First-principles data

When iron antimonate (space group Pnc2) is calculated with r²SCAN+U, the bulk modulus is 203 GPa. We ran DFT-r2SCAN on BaCr2SnS5 (space group P-1) (remark: the magnetic order is undecided) and found that its magnetic moment is 0.33 μ_B/atom.